Calculated properties

Compound  Case  Functional  Remark  Result
a free-standing (100) film of 6 cation layers cut from monoclinic (P21/c) Hf0.5Zr0.5O2  Hf and Zr in alternate planes, with 1 HF taken up on each face per 27 Å² cell  r2SCAN+rVV10  not checked against measurements  ⟨q_Bader⟩ of cations in cation layer 1 (surface layer = 1, average of both faces) 2.64 e; ⟨q_Bader⟩ of cations in cation layer 2 (surface layer = 1, average of both faces) 2.66 e; ⟨q_Bader⟩ of cations in cation layer 3 (surface layer = 1, average of both faces) 2.66 e
a free-standing (110) film of 2 cation layers cut from non-polar orthorhombic (Pbcn) HfO2  indexed on a 4.9 × 5.7 × 5.2 Å cell, bare  r2SCAN+rVV10  not checked against measurements  ⟨q_Bader⟩ of cations in cation layer 1 (surface layer = 1, average of both faces) 2.60 e